Calculations on NOBr (Pnma) with rVV10 yield a formation energy of -0.1 eV/atom. Calculations on BAl6P2As5 (Imm2) with r²SCAN yield a formation energy of -0.5 eV/atom. With GGA-PBEsol, we obtain for Mn2Fe5Co3 (P2/m) (remark: doubtful) a formation energy of 0.0 eV/atom. With r²SCAN, we obtain for Ru4Co2PtNi (Amm2) a formation energy of 0.1 eV/atom. Calculations on Co2Pt3 (C2/m) with MACE-MPA-0 (machine-learned potential) yield a formation energy of -0.1 eV/atom. Calculations on Na2MgSnSSe3 (Cm) with HSE yield a formation energy of -1.0 eV/atom. Calculations on GaAlAsBi (Pmn21) with rev-vdW-DF2 yield a formation energy of -0.1 eV/atom. With r2SCAN+D3(BJ), we obtain for Li2HgSiSSe3 (Cm) (remark: doubtful: it includes the strain energy of another functional's geometry) a formation energy of -0.9 eV/atom. With AM05, we obtain for CsRbLiSb (P21/m) a formation energy of -0.5 eV/atom. Calculations on HgSnBi2 (Pm-3m) with GGA-PBEsol yield a formation energy of 0.1 eV/atom. Calculations on TiMo4 (I4/m) with HSE (remark: doubtful: it includes the strain energy of another functional's geometry) yield a formation energy of -0.1 eV/atom. With r²SCAN, we obtain for Zr5N4 (I4/m) (remark: doubtful) a formation energy of -1.8 eV/atom.